Simulation summary

r²SCAN+D3(BJ)+SOC predicts that Heusler HfPd2Sn (+1.6% (001) biaxial strain, out-of-plane dimension fixed) has a calculated band-gap energy of 0.00 eV.

GGA-PBEsol predicts that CaO4Sr3 (space group Pm-3m) (uniaxial [001] strain of +1%) has a calculated band-gap energy of 3.15 eV.

r²SCAN-L predicts that Se6Sn2Zr (space group P-3m1) (lattice parameters set to ZrPt2Se6 values) (remark: doubtful: the gap is so narrow that the bands may be crossed or inverted) has a calculated band-gap energy of 0.06 eV.

r2SCAN meta-GGA gives CaCd2Zn2Te5 (space group R3m) a calculated band-gap energy of 1.17 eV.

GW (G0W0@HSE06) gives silica (SiO2) (space group C2) a calculated band-gap energy of 9.18 eV. Experiment gives SiO2 (quartz, P3121) a band gap of 9.0 eV (approximate).

evGW0@r²SCAN predicts that Al5AsPSb3 (space group Imm2) (P = 1 GPa) has a calculated band-gap energy of 1.70 eV.

MS0 predicts that Ag2CaSe2 (space group I4/mmm) has a calculated band-gap energy of 0.66 eV.

optB88-vdW gives Cu2GeMgS2Te2 (space group Fmm2) a calculated band-gap energy of 0.22 eV.

HSE06 hybrid DFT predicts that Na2TiTeO6 (space group R3) (-2.4% biaxial strain in the (0001) plane, other dimensions held) has a calculated band-gap energy of 4.80 eV.

vdW-DF3-opt1 predicts that AuTa2 (space group Fmmm) has a calculated band-gap energy of 0.00 eV.

HSE06 hybrid DFT predicts that AlGaNa2S4 (space group I-42m) has a calculated band-gap energy of 4.04 eV.

EV93 predicts that tetradymite-type Bi2SeTe2 (space group R-3m) (uniaxial [1-100] strain of -3%) has a calculated band-gap energy of 0.66 eV. In the lab, Bi2SeTe2 (R-3m) shows a band gap of 0.3 eV (n-type).

HSE06 hybrid DFT gives MoNbPdZr (space group F-43m) a calculated band-gap energy of 0.00 eV.

HSE06 hybrid DFT gives C-type yttrium oxide a calculated band-gap energy of 5.69 eV. When it is measured, the band gap is 5.6 eV (approximate).

LMBJ predicts that Al4As3GaP2 (space group I-4m2) (uniaxial [110] strain of -1.5%) has a calculated band-gap energy of 2.06 eV.

HSE06 hybrid DFT gives Rb3Na2I5 (space group Immm) a calculated band-gap energy of 4.34 eV.